Calculated properties

reaction Co(iPr-amd)2(g) + 4 SiH3Cl(g) → CoSi2(s) + 2 CH3CH(CH3)NCCH2(g) + 2 SiCl2(g) + 2 CH3CN(g) + C2H4(g) + 9 H2(g), iPr-amd: N,N'-diisopropylacetamidinate by ωB97M(2) with measured sublimation enthalpies and rev-vdW-DF2's formation energy of the solid (remark: the same calculation in ωB97M-V missed its lab check) => reaction enthalpy at 298 K 7.31 eV
pristine (111) facet of Ag, ordered monolayer of the phosphonic acid C11H25O3P (R-PO(OH)2 → RPO3H* + ½ H2, R = undecyl), packing density 3.97 molecules/nm², 2 per supercell by BEEF-vdW on rev-vdW-DF2 geometries (remark: not checked against measurements) => reaction energy per molecule (from the uncoated surface and the gas, negative if favourable) -1.46 eV, work function of the uncoated surface 4.67 eV
Re (space group P6$_3$/mmc), unsupported (10$\bar{1}$0) film with a thickness of 1.91 nm, made, 16 atomic layers, both surfaces Re-terminated and cleaved 0.80 Å above the next layer, T = 300 K, transport along [1$\bar{2}$10] by PBEsol on rescaled r2SCAN geometries (remark: not checked against measurements) => ballistic conductance per width (Fermi level shifted by -0.2 eV) 26.8 G₀/nm, ballistic conductance per width (Fermi level shifted by -0.1 eV) 26.5 G₀/nm, ballistic conductance per width (Fermi level shifted by +0.1 eV) 26.2 G₀/nm, ballistic conductance per width (Fermi level shifted by +0.2 eV) 26.6 G₀/nm
the aqueous equilibrium [Mn(C3H4N2)(H2O)5]²⁺ + C3H4N2 ⇌ [Mn(C3H4N2)2(H2O)5]²⁺, ligand, in any protonation state: pyrazole by r2SCAN-D4/SMD//B3LYP-D4 with no outer waters (remark: the same calculation in ωB97M-V/SMD missed its lab check; the method's mean absolute error on like measurements is 10.1 log units) => log10 of the binding constant at 25 °C -2.7
a-InGaZnO (In:Ga:Zn = 2:1:3), O atom (neighbours Zn at 1.92 Å (which has 4 O), Zn at 1.95 Å (4 O), In at 2.23 Å (6 O), Zn at 2.37 Å (5 O)), sample 7, generated by quenching, no defect introduced, smeared by 1 eV, energy axis anchored to the peak position measured for ZnO by r2SCAN with a full core hole (remark: not checked against measurements; a learned potential made the glass) => peak cross-section of the O K-edge absorption (1st of 2 peaks) 1.13 Mb, peak cross-section of the O K-edge absorption (2nd of 2 peaks) 0.70 Mb
Au$_2$Ca (space group Imma) by RPBE + Boltzmann transport (remark: the same calculation in r2SCAN missed its lab check) => phonon-limited resistivity at 373 K (along a) 15.0 μΩ cm, phonon-limited resistivity at 373 K (along b) 30.7 μΩ cm, phonon-limited resistivity at 373 K (along c) 18.5 μΩ cm, phonon-limited resistivity at 373 K (averaged over directions) 19.6 μΩ cm
Ir$_3$Li (space group Imm2) by hybrid DFT (HSE06) (remark: not checked against measurements) => ballistic conductance per area (across the (001) plane) 0.808 ×10¹⁵ S/m², ballistic conductance per area (across the (100) plane) 1.16 ×10¹⁵ S/m², ballistic conductance per area (across the (010) plane) 0.674 ×10¹⁵ S/m², ballistic conductance per area (across the (110) plane) 1.14 ×10¹⁵ S/m², ballistic conductance per area (across the (101) plane) 1.08 ×10¹⁵ S/m², ballistic conductance per area (across the (011) plane) 0.813 ×10¹⁵ S/m²
diamond cubic Si (space group Fd$\bar{3}$m), Bi$_{\mathrm{Si}}$-S$_{\mathrm{Si}}$ complex, charge 0, spin 1/2, about Cs symmetry, nucleus: S with 3 Si at 2.30 to 2.33 Å, part of the defect, 2.33 Å from the atom with the most spin by PBEsol on HSE06 geometries (remark: probably depends on the cell's size; the isotropic part lacks core polarization) => isotropic ³³S hyperfine coupling a 105 MHz, axial ³³S hyperfine coupling b (A∥ = a + 2b) 2.03 MHz
Y on W's site beside an adatom of H in free-standing monolayer 2H-WS2 by r2SCAN+rVV10 + spin-orbit coupling (remark: the same atoms are lower as another defect; such values missed their lab check) => transition level above valence band (+1/0) -0.22 eV, transition level below conduction band (+1/0) 1.93 eV, transition level relative to the vacuum level (+1/0) -5.94 eV, transition level above valence band (0/-1) 0.66 eV, transition level below conduction band (0/-1) 1.06 eV, transition level relative to the vacuum level (0/-1) -5.07 eV
zircon (ZrSiO$_4$), V$_{\mathrm{O}}$ defect, charge +1, spin 1/2, about Cs symmetry, nucleus: Zr with 7 O at 2.03 to 2.27 Å, 3.78 Å from the atom with the most spin by DD-PBE0 on HSE06 geometries (remark: this charge is never the stable one; the isotropic part is numerically unsure by about 3 MHz; the isotropic part lacks core polarization) => isotropic ⁹¹Zr hyperfine coupling a -9.52 MHz
Si$_4$O$_5$N$_2$ film on the Si(001) substrate, Si atom (bonded to 3 O at 1.59 to 1.62 Å and 1 N at 1.70 Å; bonded to the added O; 1.1 Å into the amorphous Si4O5N2 from the interface) at interstitial O (charge 0; 0.5 Å into the Si from the interface) in a stack by HSE06 ΔSCF (remark: atoms' shifts narrowly missed their lab check; one small model of the interface; the frozen core made Si's shifts 12% too large in test molecules) => core-level Si 2p binding-energy shift (relative to the same atom without the defect) 0.81 eV
4H-SiC, Cl$_{\mathrm{C}}$-V$_{\mathrm{Si}}$ complex, at the h site of Si and the k site of C, spin moment 1 μB in charge state +2 and 2 μB in charge state +1 by HISS (remark: the spin is unsure; may be a broken-symmetry spin state; such barriers missed their lab check, and real ones can be far lower) => classical capture barrier from the configuration-coordinate curves (hole capture at charge +1) 0.39 eV, Marcus capture barrier (hole capture at charge +1) 0.51 eV
Ru (space group P6$_3$/mmc), Al-Cl complex (substitutional Al and off-center substitutional Cl on two Ru sites), separated by 3.08 Å, their lattice sites by 2.65 Å, no host atom adjacent to both, 3 Ru around Cl, 96-site supercell by DFT (r2SCAN) (remark: this method missed its lab check on indium's pairs in Cu and Ag; may include binding to the vacancy beside Cl; the interaction reaches far, so further shells and periodic images may matter) => binding energy (positive if they attract) 0.226 eV
silanol-terminated SiO$_2$ (α-cristobalite, (101) face) with 4.9 single ≡Si–OH sites per nm², surface O atom (bonded to H and Si, and to Zr of the adsorbate; donating an H bond to O; 0.1 Å above the adsorbate-free surface's top heavy atom) beside the adsorbed product of the step O-Zr(NMe2)3* + O3 → O-Zr(NMe2)2(NMeCH2-OOOH)* (earlier: Zr(NMe2)4 binds at O-H and loses NMe2 as HNMe2), surface concentration Γ = 0.61 nm⁻² by HSE06 ΔSCF on r2SCAN+rVV10 geometries (remark: its lab check passed, but had no case like this; the product may have lower forms) => core-level O 1s binding energy (from the vacuum level of the adsorbate-free surface, calibrated to one measured line) 538.53 eV, core-level O 1s binding-energy shift (relative to the substrate's own line) 0.58 eV
thermal ALD Mo2N from MoBr4 + (CH3)2NNH2 (in that order) on Mo/N-terminated β-Mo2N(001), doses: 10 Pa for 2 s then 100 Pa for 10 s, with 5 s purges by a mean-field microkinetic model on r2SCAN+rVV10//rev-vdW-DF2 (worse than guessing on published processes) (remark: this model missed its lab check; the model lacks some of a nitride's states, so a lack of growth may be false; growth from the precursor alone may be false; saturation is unsure, as dense layers rebuild the surface; no growth of Mo2N, with solid MoBr2 favoured; that may be false, as this functional puts deposition too far uphill) => net Mo growth per cycle (100 °C) 0.00 atoms/nm², net N growth per cycle (100 °C) 0.00 atoms/nm², net Mo growth per cycle (200 °C) 0.00 atoms/nm², net N growth per cycle (200 °C) 0.00 atoms/nm²
fragmentation of gaseous Cr(CO)$_5$(PF$_3$) into Cr(CO)$_5$ and PF$_3$⁻ upon electron capture by PBE0-D3(BJ)//ωB97X-D3(BJ) (remark: not checked against measurements) => thermochemical threshold energy at 0 K 2.01 eV
reactant-side complex (gas-phase ligand exchange, WH$_2$F$_4$ + BH$_3$ → WH$_3$F$_3$ + BH$_2$F), multiplicity: singlet by PBE0-D3(BJ)//ωB97X-D3(BJ) (remark: not checked against measurements) => enthalpy at 298 K relative to the separated reactants -117.6 kJ/mol
OH⁻ attack on the Si-Si bond of SiF$_3$-SiH$_2$CH$_3$ in aqueous solution (carbon-doped silicon cluster model), explicit solvation by 3 further H2O, 1 mol dm⁻³ etchant, by an associative mechanism by ωB97M-V/C-PCM//B3LYP-D4 (remark: this method missed its lab check; the change with temperature is unreliable) => log10 of the Eyring rate per bond in s⁻¹ (80 °C, 1 mol/L of etchant) -0.4
W(110)/a-Al$_2$O$_3$/W(110) stack with 6.2 extra O atoms per nm², O atom (bonded to 3 Al at 1.82 to 1.88 Å; 2.8 Å from the defect's centre; 3.3 Å into the amorphous Al2O3 from the electrode's outer plane) at interstitial O (1.3 Å outside the electrode's outer plane) in a stack by LAK ΔSCF on r2SCAN geometries (remark: atoms' shifts narrowly missed their lab check; one small model of the interface; the stack has a lower, rebuilt form) => core-level O 1s binding-energy shift (relative to the same atom without the defect) -0.17 eV
monoclinic ZrO$_2$ (space group P2$_1$/c), Hf$_{\mathrm{Zr}}$-O$_{\mathrm{i}}$ complex, charge -2, atom: O with 3 Zr at 2.09 to 2.19 Å and 5 O at 2.36 to 2.62 Å, part of the defect by PBEsol ΔSCF on r2SCAN geometries (remark: such values missed their lab check) => core-level O 1s binding-energy shift (relative to the mean over O's sites in the perfect crystal) -1.26 eV
first transition state in the aqueous oxidation of the Ge-Si bond of GeH2(OH)-SiH3 (a cluster model of SiGe) by H2O2 with HCl, 3 further explicit waters, etchant at 1 mol/L, its parts already together, multistep oxidation; at this point: Si-O forms and H transfer by ωB97M-V/SMD//B3LYP-D4 => Ge-Si Wiberg bond order (bond to the leaving group) 0.73, intrinsic atomic orbital charge on the central Ge 0.47 e, intrinsic atomic orbital charge on the leaving Si 0.67 e
amorphous In-Ga-Zn oxide (In:Ga:Zn = 1:3:6), 11 O atoms (those within 4 Å of the defect) at interstitial H (charge -1; as H on metal; nearest metals Zn at 1.7 Å, Zn at 1.7 Å, Zn at 3.1 Å, Zn at 3.1 Å and Zn at 3.3 Å) by DFT (r2SCAN) (remark: not checked against measurements; a learned potential made the glass; usually not the lowest form at this charge; without the cell's charged background, about 0.2 eV higher per unit of positive charge) => mean initial-state O 1s binding-energy shift (relative to the same atoms without the defect) -0.09 eV
one Hf atom on free-standing monolayer 1H-WSe2 with a vacancy of one W and all its six Se neighbours by HSE06+rVV10 on r2SCAN+rVV10 geometries (remark: the same calculation in r2SCAN+rVV10 missed its lab check; includes a lasting relaxation of the sheet; the empty opening is metastable) => binding energy (at its deepest site, against the free atom, positive if bound) 8.80 eV, energy relative to an adatom on the pristine sheet (at its deepest site) -7.15 eV
amorphous Ga-Zn oxide (Ga:Zn = 5:1), Ga atom (bonded to 5 O at 1.87 to 2.04 Å) (the lower in coupling of 2 such), defect-free, quenched sample 7 by LAK on r2SCAN geometries (remark: such values missed their lab check; a learned potential made the glass) => quadrupole coupling C_Q of ⁷¹Ga -18.0 MHz